Zr2AuGa3 (Cm, monoclinic), 197Au nuclear gamma resonance (NGR) spectrum by DFT (r2SCAN) -> gold quadrupole splitting Δ 1.53 mm/s, principal EFG component V_zz at the Au site 14.1 ×10²¹ V/m², asymmetry parameter of the electric field gradient at Au 0.39
FeV4O12 (P1, triclinic) by r2SCAN+U -> energy above the convex hull 106 meV/atom
SrIrN (P42/mmc, tetragonal) by DFT (r2SCAN) -> visible light transmission (VLT) through a 10 nm film 51 %
FeNi3 (Cmmm, orthorhombic) by r2SCAN with spin–orbit coupling -> MCA constant 0.061 MJ/m³, magnetocrystalline anisotropy energy 0.0041 meV per magnetic atom [experiment: FeNi3 (Pm-3m): magnetic anisotropy constant -0.0025 MJ/m³ (K1, slowly cooled, atomically ordered)]
Rb2LiYbCl6 (Fm-3m, cubic) by r2SCAN+rVV10 shifted to the HSE06 gap -> direct absorption edge (α = 10 μm⁻¹) 9.02 eV
Hg0.5Cd0.5Se0.6875Te0.3125/In0.875Ga0.125As on InAs0.9375Sb0.0625(110) by HSE06 with spin–orbit coupling -> theoretical band gap of Hg0.5Cd0.5Se0.6875Te0.3125 0.349 eV
Pd15PtCu4 (P4/mmm) by r2SCAN with spin–orbit coupling -> orbital moment μ_L of Pt for spins parallel to the c axis 0.088 μB, Pt orbital moment for magnetization along the a axis 0.180 μB
NpIr2B2C (I4/mmm), 193Ir Mössbauer spectrum by DFT (r2SCAN) -> iridium quadrupole splitting Δ 6.44 mm/s, principal EFG component V_zz at the Ir site 41.8 ×10²¹ V/m², asymmetry parameter of the electric field gradient at Ir 0.01
Ca2MnN2 (C2/m, monoclinic) by r2SCAN with spin–orbit coupling -> MCA constant 0.029 MJ/m³, magnetocrystalline anisotropy energy 0.014 meV per magnetic atom
BiIn3S4 (Cc, monoclinic) by r2SCAN+rVV10 and r2SCAN -> hole Fröhlich coupling constant 1.25, E_bind of the hole polaron 33 meV, hole polaron effective mass 1.6 m_e
Ba3Ir4In4 (I-43m, cubic), 193Ir nuclear gamma resonance (NGR) spectrum by DFT (r2SCAN) -> iridium quadrupole splitting Δ -1.97 mm/s, principal EFG component V_zz at the Ir site -12.8 ×10²¹ V/m², asymmetry parameter of the electric field gradient at Ir 0.00
Hf2AuAl2 (P4/mbm, tetragonal) by DFT (r2SCAN) -> magnitude of e²qQ/h at the Au site 37.8 MHz, maximum gold nuclear quadrupole resonance (NQR) frequency 18.9 MHz